DFT results

Within r2SCAN+rVV10, the etch step *OH + *OH → *O + H2O(g) (H2O forming from OH and a neighbouring OH; once the site has reacted with 2 HCl) on SnO₂(110) (rutile, P4_2/mnm, clean surface) (1.29 nm² cell) (remark: sensitive to the slab's thickness; charges from the smooth valence density) is found to have a Bader effective charge of the reacting H atom at the reaction's saddle point of 0.63 e.
The reaction O-H* + AlMe3 → O-AlMe2* + CH4 (first ligand exchange) on TiN(111) with a complete O monolayer in place of the next N and H on 33% of the O sites (0.93 nm² cell) was studied in r2SCAN+rVV10, where its Bader partial charge of the reacting hydrogen atom at the transition state equals 0.50 e, its Bader partial charge of the reacting aluminum atom at the transition state equals 2.44 e and its Bader partial charge of the reacting carbon atom at the transition state equals -0.66 e.
Within r2SCAN+rVV10, the reaction N-H* + Co(iPr-amd)2 → N-Co(iPr-amd)* + HiPr-amd (first ligand exchange; iPr-amd = N,N'-diisopropylacetamidinato) on β-Si3N4(0001) with 6.0 NH2 and 6.0 NH per nm² (1.50 nm² cell) is found to have a Bader partial charge of the reacting hydrogen atom at the transition state of 0.52 e and a Bader partial charge of the reacting cobalt atom at the transition state of 1.21 e.
The reaction O-H* + InEt3 → O-InEt2* + C2H6 (first ligand exchange) on α-cristobalite SiO2(101) with 4.9 single silanols per nm² (1.63 nm² cell) was studied in r2SCAN+rVV10 (remark: charges from the smooth valence density), where its AIM charge of the reacting H atom in the transition structure equals 0.53 e, its AIM charge of the reacting In atom in the transition structure equals 1.27 e and its AIM charge of the reacting C atom in the transition structure equals -0.32 e.